Crystal; Symmetry; System; Theory; Result; lab value
Rb2SiS3; #12; -; r2SCAN+rVV10; "mass per unit volume 2.81 g cm⁻³; E_hull (compound itself excluded from the hull) -40 meV per atom; crystal binding energy relative to isolated atoms 3.94 eV atom⁻¹"; -
AgPaTe3; #63; -; r2SCAN+rVV10; "mass per unit volume 8.23 g cm⁻³; crystal binding energy relative to isolated atoms 4.19 eV atom⁻¹; total DOS at the Fermi energy 0.204 per eV per atom"; -
YTeI; Pmmn; -; rev-vdW-DF2; "mass per unit volume 5.04 g cm⁻³; E_hull (compound itself excluded from the hull) 5 meV per atom"; -
CoAl3O6; #148; -; r2SCAN+U; "mass per unit volume 4.60 g cm⁻³; E_hull (compound itself excluded from the hull) 24 meV per atom"; -
cubic potassium hexafluorosilicate; #225; -; r²SCAN; "mass per unit volume 2.82 g cm⁻³; E_hull (compound itself excluded from the hull) -79 meV per atom; crystal binding energy relative to isolated atoms 4.71 eV atom⁻¹"; density 2.665 g/cm³ (cubic, 290 K)
La2MgGa2O7; #113; -; r²SCAN; "mass per unit volume 5.33 g cm⁻³; E_hull (compound itself excluded from the hull) 59 meV per atom; crystal binding energy relative to isolated atoms 5.84 eV atom⁻¹"; -
ScF3; Pm-3m; -; r2SCAN+rVV10; "mass per unit volume 2.60 g cm⁻³; E_hull (compound itself excluded from the hull) 9 meV per atom; crystal binding energy relative to isolated atoms 5.99 eV atom⁻¹"; density 2.5 g/cm³, cohesive energy 5.86 eV per atom (heats of formation)
Na4SiO4; I41/a; -; r²SCAN; "mass per unit volume 2.04 g cm⁻³; crystal binding energy relative to isolated atoms 4.40 eV atom⁻¹"; Na4SiO4 (β (low temperature)): density 2.58 g/cm³
CaCuP; #194; -; r2SCAN+rVV10; "mass per unit volume 4.11 g cm⁻³; E_hull (compound itself excluded from the hull) -125 meV per atom; crystal binding energy relative to isolated atoms 4.30 eV atom⁻¹; total DOS at the Fermi energy 0.04 per eV per atom"; -
ordered Hg0.25Zn0.75S; #121; -; r2SCAN+rVV10; "mass per unit volume 5.26 g cm⁻³; E_hull (compound itself excluded from the hull) 18 meV per atom; crystal binding energy relative to isolated atoms 3.03 eV atom⁻¹"; -
LiLuO2; #141; -; rev-vdW-DF2; "mass per unit volume 7.47 g cm⁻³; E_hull (compound itself excluded from the hull) 7 meV per atom"; -
RbNaGe2O3; #155; -; r²SCAN; "mass per unit volume 3.80 g cm⁻³; crystal binding energy relative to isolated atoms 4.15 eV atom⁻¹"; -
uranium oxytelluride; #129; -; HSE06; mass per unit volume 10.54 g cm⁻³; density 10.55 g/cm³ (tetragonal)
LiCaH3; P4/mbm; -; r²SCAN; "mass per unit volume 1.75 g cm⁻³; E_hull (compound itself excluded from the hull) 30 meV per atom; crystal binding energy relative to isolated atoms 2.69 eV atom⁻¹"; -
NiIr2Zn; #123; -; r²SCAN; "mass per unit volume 16.38 g cm⁻³; crystal binding energy relative to isolated atoms 5.13 eV atom⁻¹; total DOS at the Fermi energy 0.659 per eV per atom"; -
Ba2LaNbO6; P21/c; -; r²SCAN; "mass per unit volume 6.18 g cm⁻³; crystal binding energy relative to isolated atoms 6.44 eV atom⁻¹"; -
NbPSe; Immm; -; r2SCAN+rVV10; "mass per unit volume 6.44 g cm⁻³; E_hull (compound itself excluded from the hull) 40 meV per atom; crystal binding energy relative to isolated atoms 5.20 eV atom⁻¹; total DOS at the Fermi energy 0.36 per eV per atom"; -
Tl2ZnI4; #11; -; r2SCAN+rVV10; "mass per unit volume 6.04 g cm⁻³; E_hull (compound itself excluded from the hull) 5 meV per atom; crystal binding energy relative to isolated atoms 2.45 eV atom⁻¹"; -
WAs; P4/nmm; -; PBE; "mass per unit volume 13.45 g cm⁻³; crystal binding energy relative to isolated atoms 5.56 eV atom⁻¹; total DOS at the Fermi energy 0.47 per eV per atom"; -
Ac2OsSiAs; P4/nmm; -; r²SCAN; "mass per unit volume 8.89 g cm⁻³; E_hull (compound itself excluded from the hull) 47 meV per atom; crystal binding energy relative to isolated atoms 5.58 eV atom⁻¹; total DOS at the Fermi energy 0.66 per eV per atom"; -
ScCoSn; #62; -; r²SCAN; "mass per unit volume 6.65 g cm⁻³; E_hull (compound itself excluded from the hull) 22 meV per atom; crystal binding energy relative to isolated atoms 4.46 eV atom⁻¹"; -
I-copper tungsten sulfide; -; -; r²SCAN; "mass per unit volume 4.68 g cm⁻³; E_hull (compound itself excluded from the hull) 7 meV per atom; crystal binding energy relative to isolated atoms 4.49 eV atom⁻¹"; -
Pa3Sc; #221; -; PBE; "mass per unit volume 12.39 g cm⁻³; crystal binding energy relative to isolated atoms 6.14 eV atom⁻¹; total DOS at the Fermi energy 2.146 per eV per atom"; -
CaPd6Bi; #51; -; r²SCAN; "mass per unit volume 10.76 g cm⁻³; E_hull (compound itself excluded from the hull) 27 meV per atom; crystal binding energy relative to isolated atoms 4.01 eV atom⁻¹; total DOS at the Fermi energy 0.38 per eV per atom"; -
BaMgGe; #129; -; r²SCAN; "mass per unit volume 4.51 g cm⁻³; crystal binding energy relative to isolated atoms 3.19 eV atom⁻¹; total DOS at the Fermi energy 0.08 per eV per atom"; density 4.56 g/cm³ (anti-PbFCl type, from cell volume, X-ray)
Pd4Hg; #87; -; r²SCAN; "mass per unit volume 13.10 g cm⁻³; E_hull (compound itself excluded from the hull) 1 meV per atom; crystal binding energy relative to isolated atoms 3.51 eV atom⁻¹; total DOS at the Fermi energy 1.07 per eV per atom"; -
LaScPt; #139; -; BEEF-vdW; "mass per unit volume 8.29 g cm⁻³; total DOS at the Fermi energy 1.06 per eV per atom"; -
Y2GeCl2; #166; -; r2SCAN+rVV10; "mass per unit volume 4.06 g cm⁻³; E_hull (compound itself excluded from the hull) -39 meV per atom; crystal binding energy relative to isolated atoms 5.03 eV atom⁻¹"; -
La2Cu2Ga2Ge4H; #1; non-spin-polarized; r²SCAN; "mass per unit volume 6.96 g cm⁻³; crystal binding energy relative to isolated atoms 3.97 eV atom⁻¹; total DOS at the Fermi energy 0.333 per eV per atom"; -
Pr3Pd6Ga2; #42; -; r²SCAN; "mass per unit volume 8.91 g cm⁻³; E_hull (compound itself excluded from the hull) 44 meV per atom; total DOS at the Fermi energy 0.53 per eV per atom"; -
Ba2Se2S; #9; -; r2SCAN+rVV10; "mass per unit volume 4.93 g cm⁻³; crystal binding energy relative to isolated atoms 4.46 eV atom⁻¹"; -
NiCu2Zn; #123; -; r²SCAN; "mass per unit volume 9.06 g cm⁻³; E_hull (compound itself excluded from the hull) 6 meV per atom; crystal binding energy relative to isolated atoms 3.60 eV atom⁻¹; total DOS at the Fermi energy 0.25 per eV per atom"; -